| Formula | Symmetry | Theory | Result |
|---|---|---|---|
| orthorhombic zirconium titanium carbide ZrTi3C4 | Cmmm | PBEsol | volume 10.6 Å³/atom |
| Ba2HgAuAs2 | P-6m2 | SevenNet-0 (machine-learned potential) | volume 29.9 Å³/atom |
| Li2SrPbBi2 | P-3m1 | SevenNet-l3i5 (machine-learned potential) | formation energy -0.52 eV/atom |
| tetragonal GeO4Sn | I-4m2 | r2SCANh | calculated band gap 2.91 eV |